{"compound": "InAl3N4", "space_group": "Pm", "system": "Sn substituting for In, 1 in 4", "method": "DFT-PBE", "a [Å]": 5.259, "unit-cell edge length b [Å]": 3.223, "cell length c [Å]": 5.637, "doped-site bond distance d_avg, averaged over the 4 nearest neighbours [Å]": 2.118, "relative change in volume per atom [%]": 0.677}
{"compound": "WMo₂", "system": "slab model of the (010) surface, about 9 Å thick ({110} on the underlying cubic axes)", "method": "DFT-PBEsol", "a [Å]": 3.141, "unit-cell edge length b [Å]": 13.31, "mean nearest-neighbour (NN) spacing [Å]": 2.656, "vertical distance between the top and bottom atoms [Å]": 6.533}
{"compound": "Ti5C2N3", "space_group": "Immm", "method": "DFT-PBE", "a [Å]": 3.032, "unit-cell edge length b [Å]": 4.274, "cell length c [Å]": 15.16, "crystallographic density Dx [g/cm3]": 5.162, "mean nearest-neighbour (NN) spacing [Å]": 2.126, "smallest interatomic separation [Å]": 2.121}
{"compound": "beta-copper monochloride", "method": "DFT-PBE", "a [Å]": 3.831, "cell length c [Å]": 6.339, "crystallographic density Dx [g/cm3]": 4.081, "mean nearest-neighbour (NN) spacing [Å]": 2.341, "smallest interatomic separation [Å]": 2.341, "measured": "a = 3.91, c = 6.42 Å (wurtzite, 298 K); CuCl (phase not stated): density = 4.14 g/cm³ (cubic crystals)"}
{"compound": "In₂Al₂N₃As", "space_group": "Pm, no. 6", "method": "DFT-r2SCAN", "a [Å]": 5.608, "unit-cell edge length b [Å]": 3.537, "cell length c [Å]": 6.211, "β (conventional cell) [°]": 91.45}
{"compound": "PdNi₅", "space_group": "C2/m, no. 12", "method": "DFT-PBEsol", "a [Å]": 8.288, "unit-cell edge length b [Å]": 2.538, "cell length c [Å]": 7.017, "crystallographic density Dx [g/cm3]": 9.901, "mean nearest-neighbour (NN) spacing [Å]": 2.444, "β (conventional cell) [°]": 114.7}
{"compound": "Al₄PAs₃", "space_group": "Amm2, no. 38", "system": "Hg_Al center (next to 2 As and 2 P), 1 in 32", "method": "DFT-r2SCAN", "a [Å]": 3.989, "unit-cell edge length b [Å]": 7.960, "cell length c [Å]": 11.29, "doped-site bond distance d_avg, averaged over the 4 nearest neighbours [Å]": 2.586, "relative change in volume per atom [%]": 0.616}
{"compound": "Cu2ZnZrS4", "space_group": "I-42m", "method": "DFT-PBEsol", "a [Å]": 5.438, "cell length c [Å]": 10.50, "crystallographic density Dx [g/cm3]": 4.407, "mean nearest-neighbour (NN) spacing [Å]": 2.308, "mean separation ⟨d⟩ between zirconium and its 4 closest neighbors [Å]": 2.423}